{"compound": "RhSi", "space_group": "Pnma", "system": "B trapped at a vacancy of Rh, B next to 3 Si and 2 Rh", "method": "r²SCAN", "remark": "not checked against measurements", "binding energy of interstitial boron to the vacancy excluding ZPE (positive for attraction) [eV]": 0.58, "ZPE-corrected binding energy of interstitial boron to the vacancy (positive for attraction) [eV]": 0.57}
{"compound": "Ir", "space_group": "Fm-3m, cubic", "system": "B at a vacancy trap site, boron with 5 Ir in its first coordination shell", "method": "r²SCAN", "remark": "not checked against measurements", "binding energy of interstitial boron to the vacancy excluding ZPE (positive for attraction) [eV]": 1.11, "ZPE-corrected binding energy of interstitial boron to the vacancy (positive for attraction) [eV]": 1.14}
{"compound": "AlTi2C", "space_group": "P6_3/mmc, hexagonal", "system": "bound B–vacancy pair, with the vacancy on the Al site,, B adjacent to 4 Al and 4 Ti", "method": "r²SCAN+rVV10 on rescaled r²SCAN geometries", "remark": "not checked against measurements", "binding energy of interstitial boron to the vacancy excluding ZPE (positive for attraction) [eV]": 0.96, "E_b(B–vacancy) for interstitial B (positive = bound, incl. r²SCAN ZPE) [eV]": 0.99}
{"compound": "Ru", "space_group": "P6_3/mmc, hexagonal", "system": "B at a vacancy trap site, boron with 8 Ru in its first coordination shell", "method": "r²SCAN", "remark": "not checked against measurements", "binding energy of interstitial boron to the vacancy excluding ZPE (positive for attraction) [eV]": 1.77, "ZPE-corrected binding energy of interstitial boron to the vacancy (positive for attraction) [eV]": 1.85}
{"compound": "Co", "space_group": "Fm-3m", "system": "B trapped at a vacancy, ferromagnetic, B next to 12 Co", "method": "RPBE", "remark": "not checked against measurements", "binding energy of interstitial boron to the vacancy excluding ZPE (positive for attraction) [eV]": 0.97, "ZPE-corrected binding energy of interstitial boron to the vacancy (positive for attraction) [eV]": 1.07}
{"compound": "AlTi", "space_group": "P4/mmm, tetragonal", "system": "bound B–vacancy pair, with the vacancy on the Al site,, B adjacent to 8 Ti and 4 Al", "method": "RPBE on rescaled r²SCAN geometries", "remark": "not checked against measurements; run without spin, though r2SCAN would give the crystal moments", "binding energy of interstitial boron to the vacancy excluding ZPE (positive for attraction) [eV]": 1.04, "E_b(B–vacancy) for interstitial B (positive = bound, incl. r²SCAN ZPE) [eV]": 1.13}
{"compound": "RuAl", "space_group": "Pm-3m", "system": "B trapped at a vacancy of Ru, B next to 7 Ru and 1 Al, one Al atom moved from its own site to a site of Ru", "method": "r²SCAN", "remark": "not checked against measurements", "binding energy of interstitial boron to the vacancy excluding ZPE (positive for attraction) [eV]": 0.83, "ZPE-corrected binding energy of interstitial boron to the vacancy (positive for attraction) [eV]": 0.91}
{"compound": "AlNi3", "space_group": "Pm-3m, cubic", "system": "bound B–vacancy pair, with the vacancy on the Ni site,, boron with 5 Ni in its first coordination shell", "method": "PBEsol on rescaled r²SCAN geometries", "remark": "not checked against measurements; run without spin, though r2SCAN would give the crystal moments", "binding energy of interstitial boron to the vacancy excluding ZPE (positive for attraction) [eV]": 0.40, "E_b(B–vacancy) for interstitial B (positive = bound, incl. r²SCAN ZPE) [eV]": 0.42}
{"compound": "AlNi", "space_group": "Pm-3m, cubic", "system": "bound B–vacancy pair, with the vacancy on the Al site,, B adjacent to 8 Ni and 6 Al", "method": "RPBE on rescaled r²SCAN geometries", "remark": "not checked against measurements; the lone vacancy reconstructs, with one Ni atom moved from its own site to a site of Al", "binding energy of interstitial boron to the vacancy excluding ZPE (positive for attraction) [eV]": 2.46, "E_b(B–vacancy) for interstitial B (positive = bound, incl. r²SCAN ZPE) [eV]": 2.54}
{"compound": "TiSi", "space_group": "Pnma, orthorhombic", "system": "bound B–vacancy pair, with the vacancy on the Ti site,, B coordination: 3 Si + 6 Ti, off-lattice host Si", "method": "r²SCAN+rVV10 on rescaled r²SCAN geometries", "remark": "not checked against measurements", "binding energy of interstitial boron to the vacancy excluding ZPE (positive for attraction) [eV]": 1.20, "E_b(B–vacancy) for interstitial B (positive = bound, incl. r²SCAN ZPE) [eV]": 1.22}
{"compound": "Ni3Si", "space_group": "Pm-3m, cubic", "system": "bound B–vacancy pair, with the vacancy on the Ni site,, B adjacent to 8 Ni and 4 Si", "method": "r²SCAN+rVV10 on rescaled r²SCAN geometries", "remark": "not checked against measurements", "binding energy of interstitial boron to the vacancy excluding ZPE (positive for attraction) [eV]": 1.61, "E_b(B–vacancy) for interstitial B (positive = bound, incl. r²SCAN ZPE) [eV]": 1.71}
{"compound": "Rh", "space_group": "Fm-3m", "system": "B trapped at a vacancy, B next to 5 Rh", "method": "r²SCAN+rVV10 on rescaled r²SCAN geometries", "remark": "not checked against measurements", "binding energy of interstitial boron to the vacancy excluding ZPE (positive for attraction) [eV]": 0.72, "E_b(B–vacancy) for interstitial B (positive = bound, incl. r²SCAN ZPE) [eV]": 0.75}